Computed values

r2SCAN+rVV10 predicts that a gain peak (mostly the bend of OH bonded to Hf and Si) in the infrared difference spectrum (after less before, reacting groups only, field normal to the surface, 20 cm-1 line width) of the step O-H* + HfBr4 → O-HfBr3* + HBr on α-cristobalite SiO2(101) with 4.9 single silanols per nm² (1.6 nm² cell) (remark: not checked against measurements; the product may have lower forms) has an infrared intensity gained (per cell, as that of one line of the same height) of 130 km/mol.

r2SCAN+rVV10 gives a gain peak (mostly the Si-H stretch of SiH bonded to two Si and Sn) in the infrared difference spectrum (after less before, reacting groups only, field normal to the surface, 20 cm-1 line width) of the step SiH4(g) → SiH3* + H* (at the two atoms of one dimer (bare Si and bare Sn)) on Si(001)-2×1 surface without adsorbates (2.4 nm² surface cell) (remark: not checked against measurements; this method's intensities are noisy on Si and Ge, and weak ones by twofold or more; the product may have lower forms) an infrared intensity gained (per cell, as that of one line of the same height) of 8.2 km/mol.

r2SCAN+rVV10 gives a gain peak (mostly the antisymmetric deformation of CH3 bonded to N; the higher in wavenumber of 2 such) in the infrared difference spectrum (after less before, reacting groups only, field normal to the surface, 20 cm-1 line width) of the step SiMe3(NMe2) → SiMe3* + NMe2* on clean (-111) surface of HfO2 in the monoclinic phase (1.3 nm² surface cell) (remark: not checked against measurements; the product may have lower forms) an infrared intensity gained (per cell, as that of one line of the same height) of 3.5 km/mol.

r2SCAN+rVV10 predicts that a gain peak (mostly the umbrella of CH3 bonded to Si) in the infrared difference spectrum (after less before, reacting groups only, field normal to the surface, 20 cm-1 line width) of the step Ge-H* + SiMe3(NMe2) → Ge-SiMe3* + HNMe2 on (2×1)-reconstructed Ge(100) surface with each dimer atom capped by a single H (1.3 nm² surface cell) (remark: not checked against measurements; this method's intensities are noisy on Si and Ge, and weak ones by twofold or more; the product may have lower forms) has an infrared intensity gained (per cell, as that of one line of the same height) of 6.4 km/mol.